Calculated properties

Compound & System & Functional & Remark & Activation energy from the start of the reaction path [eV] & Apparent barrier referenced to separated reactants [eV] & Energy barrier of the reverse surface reaction, from adsorbed products [eV] & Overall activation energy, largest rise from any state to a later one, with desorption included [eV] \\
\hline
α-cristobalite SiO2(101) with 4.9 single silanols per nm² & reaction Hf-O-H* + TiCl4 → Hf-O-TiCl3* + HCl (next cycle's ligand exchange; following O-H* + HfCl4 → O-HfCl3* + HCl and then O-HfCl3* + H2O → O-HfCl2(OH)* + HCl and then O-HfCl2(OH)* + H2O → O-HfCl(OH)2* + HCl and then O-HfCl(OH)2* + H2O → O-Hf(OH)3* + HCl; the grafted Hf is bonded to one O and one OH of the surface), 1.63 nm² cell & rev-vdW-DF2//r2SCAN+rVV10 & r2SCAN+rVV10 missed its lab check on barriers; a lower path may exist; other bonds change too & 1.02 & -0.17 & 0.18 & 1.08 \\